We ran PBE0-D3(BJ)/SMD//B3LYP-D4 on Si–O bond cleavage in Si(OSiH$_3$)$_2$(OH)-OH (a cluster model of SiO$_2$) by H$_2$F$_3$⁻ in aqueous solution (associative pathway, 3 additional explicit waters, etchant concentration 1 mol/L) (remark: this method missed its lab check; the change with temperature is unreliable) and found that its lg(k/s⁻¹) per bond from Eyring theory at 80 °C and c(etchant) = 1 mol/L is 2.9.
When a Ga atom (bonded to 4 O; 3.18 Å from the defect) at interstitial H (charge -1; as a hydroxyl; nearest metals Ga at 2.5 Å, Ga at 2.6 Å, Ga at 3.1 Å, Ga at 3.1 Å and Ga at 3.2 Å) in a-Ga$_2$O$_3$ is calculated with r2SCAN (remark: not checked against measurements; a learned potential made the glass; metals trap two of the electrons; includes a lasting rearrangement of the glass; without the cell's charged background, about 0.2 eV higher per unit of positive charge; with the core hole its sign may differ), the initial-state Ga 1s core-level shift (CLS) from the mean Ga binding energy in the defect-free film is 0.22 eV and the initial-state chemical shift of the Ga 1s XPS binding energy from the same atom's defect-free value is -0.04 eV.
We ran RPBE//rev-vdW-DF2 on the reaction Ti(CH3NCH2)(N(CH3)2)* → Ti(N(CH3)2)* + CH3NCH2* on Al-terminated Al3Ti(110) precovered with 8.6 C per nm² (1.4 nm² cell) (remark: the layer has a lower arrangement that the search missed; the barrier may be too high, as the path starts above the reactants' lowest state; the surface itself rearranges; may include a further rebuilding of the surface) and found that its ΔΔE_TS (covered − clean, each vs. gas phase) is -1.07 eV.
We ran HSE06 on r2SCAN geometries on an O atom (bonded to 3 In; 3.42 Å from the defect) at an O vacancy holding one H (charge +1; as H on metal; the missing O was bonded to 3 In; nearest metals In at 2.2 Å, In at 2.5 Å, In at 2.6 Å, In at 2.8 Å and Ga at 3.0 Å) in amorphous indium-gallium oxide (3:1 In:Ga) (remark: such values missed their lab check; a learned potential made the glass) and found that its C_Q(¹⁷O) is 4.97 MHz.
When adsorbed Mo(PF$_3$)$_6$ on the Si-terminated tetragonal-phase MoSi$_2$(112) slab with a preadsorbed N(CH$_3$)$_2$ coverage of 1.2 nm⁻² (A = 1.65 nm²) is calculated with RPBE//rev-vdW-DF2 (remark: the same calculation in rev-vdW-DF2 missed its lab check on clean surfaces), the E$_{ad}$ (negative = bound) is 0.41 eV and the change in adsorption energy relative to the clean surface (positive = weaker binding) is 0.07 eV.
We ran r2SCAN on vacancy-mediated silver diffusion in cubic aluminum [Fm$\bar{3}$m, cubic] (replacing aluminum, with an aluminum-site vacancy as its partner) (remark: not checked against measurements) and found that its migration energy for three-dimensional diffusion is 0.76 eV, its E$_{saddle}$,max (solute hops) − E$_{min}$ (solute–vacancy pair) is 0.56 eV and its solute–vacancy binding enthalpy at 0 K (positive when the pair is bound) is 0.10 eV.
When a free-standing 0.48 nm thick (110) film of ZrSi2 [Cmcm] (8 atomic layers, both faces Si-terminated and cut 0.37 Å above the next Si layer, 300 K, current along [001]) is calculated with RPBE on rescaled r2SCAN geometries (remark: not checked against measurements; partly reconstructed from the ideal cut), the ballistic Landauer conductance per width is 3.03 G₀/nm, the ballistic conductance per unit cross-sectional area is 0.489 ×10¹⁵ S/m², the ratio of ballistic conductance per cross-sectional area to that of the bulk is 1.28 and the bulk-normalized conductivity (CRTA, same τ as bulk) is 1.09.
When Re_2/m-HfO$_2$($\bar{1}$11) (clean surface) is calculated with r2SCAN+rVV10 (remark: this method missed its lab check; reactions weren't searched for, so a lower one may exist), the energy of the surface-bond-breaking configuration relative to the lowest-energy intact configuration is -0.63 eV.
When the reaction Zr* + 4 F* + 2 SiH4(g) → Zr vacancy + ZrH2F2(g) + 2 SiH3F(g) at a top Zr atom (originally bonded to 6 F) on a-ZrF$_4$ (cell area 1.39 nm²) is calculated with HSE06-D3(BJ)//r2SCAN+rVV10 (remark: r2SCAN+rVV10 missed its lab check on which materials etch; one site of one small amorphous model), the ΔE$_{rxn}$ per atom removed (overall reaction) is 4.99 eV.
We ran r2SCAN-D4//ωB97X-D3(BJ) on the gas-phase protolysis Ta(CH3)(NH2)2Cl2 + NH3 → Ta(NH2)3Cl2 + CH4 (remark: the same calculation in ωB97M-V missed its lab check on activation energies) and found that its enthalpy of the singlet transition state relative to the separated reactants at 298 K is 24.1 kJ/mol.
We ran r2SCAN on HSE06 geometries on Ge on Zr's site next to Y on Zr's site in monoclinic ZrO2 [P21/c] (charge 0, spin 1/2, about C1 symmetry, nucleus: Y with 7 O at 2.16 to 2.59 Å, part of the defect, 4.55 Å from the atom with the most spin) (remark: a lower, rearranged state exists) and found that its Voronoi spin population of the atom is 0.005 electrons.
When the aqueous oxidation of the Si-H bond of Si(OH)3-H by H2O2 with F⁻ (3 further explicit waters, etchant at 1 mol/L, its parts already together, multistep oxidation) is calculated with PBE0-D3(BJ)/SMD//B3LYP-D4 (remark: this method missed its lab check), the activation free energy at 25 °C (largest rise from the reactants or any earlier minimum) is 85.4 kJ/mol and the base-10 logarithm of the per-bond Eyring rate in s⁻¹ at 25 °C and a pre-associated etchant concentration of 1 mol L⁻¹ is -2.2.
When wurtzite Al$_{0.67}$Sc$_{0.33}$N(0001) sandwiched between short-circuited Ru(0001) electrodes (8 cation planes thick, ordered alloy with zigzag chains of the rarer cation, hcp Ru strained to fit the film, abrupt single-domain model, with 1/3 N added for each outermost cation at its top interface, at the top electrode) is calculated with TASK on r2SCAN+rVV10 geometries (remark: the same calculation in r2SCAN+rVV10 missed its lab check; includes any change in the interface's bonding), the switching-induced shift of the electron injection barrier (P away from minus toward the electrode) is 0.17 eV.
When Pd6 cluster on Ti(0001) (lowest total energy among the structures sampled, no cluster-surface reaction) is calculated with r2SCAN+rVV10 (remark: this method missed its lab check; the slab's magnetism may be an artefact), the binding energy per atom relative to isolated adatoms (positive = bound) is 0.29 eV, the cluster binding energy per atom with respect to atoms in vacuum (> 0 if bound) is 5.27 eV and the energy required to break up into separate 3- and 3-atom clusters on the surface is 0.59 eV.
When the transition state of the gas-phase reaction Mo(MeCp)(CO)(NO) + Si(OH)(OSiH3)3 → MoH(OSi(OSiH3)3)(MeCp)(CO)(NO) (singlet path; second reactant: a molecular model of a lone silanol; surface modeled: silica) is calculated with ωB97X-D3(BJ), the length of the breaking H–O bond is 1.37 Å, the Mayer bond order of the breaking H–O bond is 0.27, the interatomic distance R(Mo-H) of the incipient bond is 1.75 Å, the MBO(Mo···H) for the bond being formed is 0.46, the interatomic distance R(Mo-O) of the incipient bond is 2.15 Å and the MBO(Mo···O) for the bond being formed is 0.42.
When an O atom (bonded to 2 In and 1 Ga; 2.66 Å from the defect) at an O vacancy holding two H (charge +2; as one H on metal and a hydroxyl; the missing O was bonded to 2 In and 2 Ga; nearest metals Ga at 1.9 Å, In at 2.2 Å, In at 2.3 Å, Ga at 3.3 Å and Ga at 3.5 Å) in amorphous indium-gallium oxide (2:1 In:Ga) is calculated with r2SCAN (remark: not checked against measurements; a learned potential made the glass; without the cell's charged background, about 0.2 eV higher per unit of positive charge; with the core hole its sign may differ), the initial-state O 1s core-level shift (CLS) from the mean O binding energy in the defect-free film is -0.11 eV and the initial-state chemical shift of the O 1s XPS binding energy from the same atom's defect-free value is 0.09 eV.